(001)-oriented fcc Ni surface, film thickness 8.8 Å / DFT-PBEsol / magnetization M 0.68 μB/atom
(110)-oriented fct FePt surface, film thickness 11.4 Å / DFT-PBE / magnetization M 1.65 μB/atom
(110)-oriented Co2PtCu surface (space group No. 47), film thickness 6.3 Å / DFT-PBEsol / magnetization M 0.99 μB/atom
MnNiAl2 (space group P4/mmm), (110) surface, 9.9 Å film / DFT-PBE / magnetization M 0.64 μB/atom